At the HSE03 level, a sheet of Al2SeS (R3m) (3 layers) (remark: doubtful) shows an ionization potential of 6.00 eV.